Simulation summary

At the DFT (r2SCAN) level, fergusonite lutetium orthoniobate shows an E$_{form}$ of -3.43 eV atom⁻¹.

At the r²SCAN+rVV10 level, Sc4Se5 (P-1) shows an E$_{form}$ of -1.97 eV atom⁻¹.

At the r²SCANh level, tetragonal BeMgTe$_{2}$ (I$\bar{4}$2d) shows an E$_{form}$ of -0.77 eV atom⁻¹.

According to DFT (r2SCAN), monoclinic NbNi$_{2}$Si (Pm) has an E$_{form}$ of -0.56 eV atom⁻¹.

According to r²SCAN+U, cubic CrCuO$_{3}$ (Im$\bar{3}$) has an E$_{form}$ of -1.45 eV atom⁻¹.

At the DFT (r2SCAN) level, triclinic RhYB$_{2}$O$_{6}$ (P$\bar{1}$) shows an E$_{form}$ of -2.46 eV atom⁻¹.

At the r²SCAN+rVV10 level, triclinic FeBi$_{2}$Te$_{5}$ (P1) shows an E$_{form}$ of -0.16 eV atom⁻¹.

At the r²SCAN+U+rVV10 level, monoclinic MoW$_{2}$O$_{7}$ (P2$_{1}$/c) shows an E$_{form}$ of -2.08 eV atom⁻¹.